Simulation summary

* β-ZrF4(-111), ligand transfer F* + SiCl4 → Cl* + SiFCl3, which hands Cl to a top Zr atom (originally bonded to 6 F), 1.80 nm² cell: r²SCAN+rVV10 new chlorine–zirconium bond length in the product 2.33 Å
* clean monoclinic ZrO2(-111), reaction HfCl3* → HfCl2* + Cl* (further dissociation; following HfCl4 → HfCl3* + Cl*; the grafted Hf is bonded to two O of the surface), in-plane supercell area 1.33 nm²: r²SCAN+rVV10 interatomic distance of the newly created Cl-Zr bond in the reaction product 2.82 Å